First-principles data

Compound, System, Method, Remark, Initial-state O 1s CLS vs O bonded to O in O3(g) [eV]
α-cristobalite SiO2(101) slab with 4.9 Si-bound CH3 per nm² of surface, "O atom (in O3; bonded to O, and to C of the surface) of reacted O3 (turned into CH3O3 (with CH3 from the slab, on Si)), coverage 0.61 per nm²", r²SCAN ΔSCF on r²SCAN+rVV10 geometries, not checked against measurements; other products may be lower, -1.17